First-principles data

According to r2SCAN meta-GGA, a Zn atom (bonded to 4 O; 2.47 Å from the defect) at interstitial H (charge -1; as a hydroxyl; nearest metals Zn at 2.5 Å, In at 2.7 Å, In at 2.7 Å, Zn at 3.1 Å and In at 3.3 Å) in low-density amorphous InGaZnO4 (5.24 g/cm³) (remark: such values missed their lab check; a learned potential made the glass; it may ionize in a larger cell; metals trap two of the electrons, and in HSE06 such forms are almost never as stable as charge +1; includes a lasting rearrangement of the glass) has a quadrupole coupling C_Q of ⁶⁷Zn of 16.1 MHz and a field-gradient asymmetry η of 0.66.